Na₂CaPO₄F [P2₁/c, No. 14]; r²SCAN; CV per unit volume at 298 K (r²SCAN, harmonic) 2.44 MJ/(m³·K)